transition-state theory on r²SCAN+rVV10 predicts that the reaction Hf(NMe2)4 → C8H23HfN4* + H* (by C-H scission; Hf(NMe2)4 = tetrakis(dimethylamido)hafnium) at a full inhibitor layer of isopropanol (bound by iPrOH → C3H7O* + ½ H2; 3.8 per nm²), less one molecule per cell, on bare (0001) face of ruthenium (1.57 nm² cell, gas at 10 Pa) (remark: not checked against measurements; the inhibitors move aside, over an unknown barrier; with estimated vibrations) has an Arrhenius activation energy at 250 °C, relative to the adsorbed state of 0.71 eV, a log10 of the forward prefactor in s⁻¹ at 250 °C, with the adsorbed state as the initial state of 13.1, a log10 of the rate constant from the adsorbed state in s⁻¹ at 250 °C of 6.3 and a base-10 logarithm of the reactive sticking coefficient, 250 °C of -5.1.
r²SCAN-D4/SMD//B3LYP-D4 predicts that the breaking of the Ta-O bond in a cluster model of Ta₂O₅, TaO(OH)₂-OTaO(OH)₂, by HF with H₃O⁺ participation in the aqueous phase (3 further explicit waters, etchant at 1 mol/L, its parts already together, a path on which the metal first binds the new group) (remark: this method missed its lab check; the metal has fewer neighbors than in many solids, so may react far more easily than its film; the metal may hold too few waters; ωB97M-V's barriers on metals are below measured ones; forms with a further bridge, which can be much lower, were left out) has a Δ‡G at 25 °C (greatest increase from the reactants or any preceding local minimum) of 67.0 kJ mol⁻¹ and a per-bond log10 TST rate (rate in s⁻¹) for 1 M preassociated etchant at T = 25 °C of 1.1.
DFT-PBEsol predicts that wurtzite AlN with In on 25% of the cation sites, with the dopants filling adjacent basal planes in turn (stress-free, Al36In12N48 cell, uniform polarization reversal through the layered hexagonal structure) (remark: not checked against measurements) has an energy barrier to polarisation reversal, ΔEb of 347.1 meV per formula unit, an E_reversed − E_initial (dopants fixed in place) of 0.3 meV per formula unit and a ½ΔP on switching, c-axis component of 131.7 μC/cm².
DD-PBE0 gives O-vacancy defect in an a-Ga-Zn-O film composition of Ga:Zn = 1:1 (atomic) (162-atom sample no. 4, Fermi level at the conduction band minimum, against ½O2) (remark: a learned potential made the glass; not checked against measurements; corrected for the glass's own relaxation) a formation energy of the energetically most favourable site, charge +2 of 4.17 eV and a formation energy of the energetically most favourable site, charge 0 of 2.91 eV.
rev-vdW-DF2 predicts that Ti(NMe2)4 adsorbed on bare Ti(0001) (coverage 0.84 per nm², intact) (remark: the program warned about an electronic state; at best metastable, as a reacted form is lower in r2SCAN+rVV10) has a shortest N-Ti bond length between adsorbate and surface of 2.15 Å.
r²SCAN+rVV10 gives polar orthorhombic (Pca21) Hf0.5Zr0.5O2 with Sc on 6.25% of the cation sites and compensating vacancies on 1.56% of the O sites ((001) film at +1% biaxial strain, one quasi-random Hf15Zr15Sc2O63 cell) a volume per cation site of 33.97 Å³, a mean polar displacement of the anions from their fluorite sites of 0.263 Å and a σ∥ (mean in-plane stress, tensile positive) of 4.4 GPa.
r²SCAN with HSE06 band edges predicts that the Cd_Si defect in diamond cubic Si (Fd3̄m) (remark: a charge may not be stable; a further charge may be stable) has a lowest value of q among the stable charge states of -2 e.
HSE06 on r²SCAN+rVV10 geometries predicts that Sn-doped monoclinic HfO₂ (P21/c) with 3.12% of cation sites doped and uncompensated O vacancies on 1.56% of O sites (stress-free, one quasi-random Hf31SnO63 cell) (remark: not checked against measurements) has an energy difference from the polar Pca2_1 phase, E − E(Pca2_1) of -54.1 meV per formula unit.
detailed balance with unit sticking on r²SCAN+rVV10//rev-vdW-DF2 predicts that HCl/NiSi(010) (Ni/Si-terminated, axis convention b < a < c) (remark: the same calculation in rev-vdW-DF2 missed its lab check on binding energies) has a log10(k_des/s⁻¹) at 200 °C of 11.2, a log10(k_des/s⁻¹) at 300 °C of 11.6 and a log10(k_des/s⁻¹) at 400 °C of 11.9.
a collision-limit estimate on CCSD(T)//PBE0-D3(BJ) predicts that the gas-phase reaction SiH3(NH2) → SiH3 + NH2 (remark: not checked against measurements) has a log10 of an upper bound on the high-pressure rate constant in s⁻¹ at 200 °C of -29.1, a log10 of an upper bound on the high-pressure rate constant in s⁻¹ at 300 °C of -20.9 and a log10 of an upper bound on the high-pressure rate constant in s⁻¹ at 400 °C of -15.2.
HSE06 ΔSCF on r²SCAN+rVV10 geometries predicts that an O atom (in C8H11O2Si; bonded to C and Si; one of 2 alike) of the adsorbed product of the step N-H* + SiPh(OMe)3 → N-SiPh(OMe)2* + MeOH on β-Si₃N₄(0001) surface with 6.0 NH₂ and 6.0 NH groups per nm² (coverage 0.67 per nm²) (remark: its lab check passed, but had no case like this; the product may have lower forms) has an O 1s binding energy (referenced to the vacuum level of the adsorbate-free surface, calibrated to one measured line) of 536.42 eV.
r²SCAN+rVV10 gives Ta_1 on Cu(111) a nearest-neighbour distance to Cu at the preferred adsorption site of 2.37 Å, an adsorption height at the most stable site, measured from the clean surface's topmost atom of 1.80 Å, a q_Bader at the most stable adsorption site of 0.67 e and a Hirshfeld spin moment (absolute value) of the adsorbed atom at its global-minimum adsorption site of 1.78 μ_B.
ωB97M-V//ωB97X-D3(BJ) gives the gas-phase dissociative ionization e⁻ + MoCl4(NEtMe) → MoCl3(NEtMe) + Cl⁺ + 2 e⁻ (remark: not checked against measurements) a thermochemical onset at 0 K of 15.20 eV.
HISS gives the N_O defect in a-In-Zn-O (In/Zn = 2/1) (at an O site originally bonded to Zn at 1.96 Å, Zn at 2.04 Å, In at 2.13 Å, In at 2.20 Å) (remark: a learned potential made the glass; not checked against measurements, and a related check on crystals missed; one site in one model) a (+1/−1) level's depth below the conduction band minimum of 0.96 eV and a (+1/−1) level relative to the valence band maximum of 1.88 eV.
hybrid DFT (HSE06) gives Fᵢ–F_O in baddeleyite-type HfO₂ (charge -1, spin 1/2, on the O site with 3 Hf at a mean 2.08 Å, about C1 symmetry, nucleus: F with 3 Hf at 2.19 to 2.65 Å, 1 F at 2.23 Å and 3 O at 2.35 to 2.47 Å, part of the defect, 2.65 Å from the atom with the most spin) a Voronoi spin population of the atom of 0.006 electrons and a spin-up minus spin-down p occupation in the atom's PAW sphere of 0.001 electrons.
r²SCAN+rVV10 predicts that the originally adsorbate-free (111) facet of bixbyite In₂O₃ after an uptake of 1.7 HCl per nm² (1.78 nm² cell) has a shift of the vacuum level from the unmodified surface, relative to the potential deep in the slab of -0.05 eV.
r²SCAN+rVV10 predicts that the reaction Si-O + HCl → Si-Cl + H-O of one molecule with one Si-O bond in organosilicate glass (SiCOH) with CH2 as a quarter of its bridges (modelled as Si32C16O48H32) (at one 1.63 Å bond picked for a low transition state, with the attacked Si bonded to 2 O and 2 C, and the leaving O to 2 Si at an angle of 134° to the bond) (remark: barely checked against measurements; the glass is a bond-switching model; probably about 0.2 eV too low, to judge by coupled cluster on molecules; the attacked bond doesn't fully break) has an energy of the activated complex relative to the free gas and the bare glass of 0.85 eV and a reaction barrier measured from the molecule's most stable state beside the bond of 1.31 eV.
transition-state theory on rev-vdW-DF2//r²SCAN+rVV10 predicts that the ligand transfer F* + Hacac → acac* + HF, which hands acac to a top Si atom (originally bonded to 3 O and 1 F) on α-cristobalite SiO2(101) with 4.9 F per nm² (1.63 nm² cell) (remark: r2SCAN+rVV10 missed its lab check on barriers; the products lie above the transition state) has a log10(rate/s⁻¹) per free site, from the gas at 1 Torr and 150 °C of -9.5, a log10(rate/s⁻¹) per free site, from the gas at 1 Torr and 250 °C of -7.8, a log10(rate/s⁻¹) per free site, from the gas at 1 Torr and 350 °C of -6.5, a log10 of the rate constant (s⁻¹) from the adsorbed state at 150 °C of -1.8, a log10 of the rate constant (s⁻¹) from the adsorbed state at 250 °C of 0.8 and a log10 of the rate constant (s⁻¹) from the adsorbed state at 350 °C of 2.6.
ωB97M-V//ωB97X-D3(BJ) gives e + AlH₂(NCO) → NCO + AlH₂+ + 2e (dissociative ionization, gas phase) (remark: not checked against measurements) a thermochemical onset at 0 K of 12.35 eV.
DFT (LDA) gives the polar o-phase of ZrO₂ (space group Pca2_1) doped with Mo at 12.5% of cation sites and charge-balanced by vacancies on 6.25% of cation sites (stress-free, one quasi-random Zr26Mo4O64 cell, single domain, axis 1 the long one and 3 along the polarization as counted from fluorite) (remark: not checked against measurements) an elastic constant C11 of 270 GPa, an elastic constant C22 of 318 GPa, an elastic constant C33 of 326 GPa, an elastic constant C23 of 116 GPa, an elastic constant C13 of 93 GPa and an elastic constant C12 of 117 GPa.
PBEsol ΔSCF on r²SCAN+rVV10 geometries gives a Ru atom (bonded to 7 C) of intact adsorbed tricarbonyl(1,3-cyclohexadiene)ruthenium on bare, unpassivated (100) TiN (coverage 0.86 per nm²) (remark: its lab check passed, but had no case like this; its calibration, in a metal, may not carry over; less sure for a transition metal in a compound) a Ru 3d5/2 core-level binding energy (CLBE, Fermi-level reference, aligned to one measured peak) of 281.59 eV.
r²SCAN on r²SCAN+rVV10 geometries predicts that a C atom (in C3H9Si; bonded to 3 H and Si) of the adsorbed product of the step SiHMe3 → SiMe3* + H* on bare Mo(110) (coverage 0.89 per nm²) (remark: the product may have lower forms) has an initial-state Bader charge of C (no core hole) of -0.71 e, a QTAIM charge of C in the presence of the core hole, including the hole's charge of -1.39 e and a number of electrons gained by the adsorbate on core-hole formation from Bader analysis, which overestimates the charge transfer of 0.53.
r²SCAN+rVV10 predicts that the reaction W(CO)6 → W(CO)5* + CO* on bare (110) face of tungsten (1.13 nm² cell) (remark: this method missed its lab check on barriers; a lower path may exist; other bonds change too; the adsorbed molecule has a nearly broken bond) has a reaction barrier from the adsorbed state of 0.11 eV.
DFT (r2SCAN) gives a Zn atom (bonded to 4 O; 3.98 Å from the defect) at interstitial H (charge -1; as H on metal; nearest metals Zn at 1.7 Å, Ga at 1.7 Å, Zn at 2.9 Å, Zn at 3.0 Å and In at 3.3 Å) in amorphous indium gallium zinc oxide with an atomic ratio of In:Ga:Zn = 1:1:2 (remark: not checked against measurements; a learned potential made the glass; usually not the lowest form at this charge; includes a lasting rearrangement of the glass; without the cell's charged background, about 0.2 eV higher per unit of positive charge; with the core hole its sign may differ) an initial-state contribution to the Zn 1s binding energy shift from the average over Zn atoms in the defect-free film of 0.31 eV and a defect-induced initial-state shift in the Zn 1s binding energy of the same atom of 0.12 eV.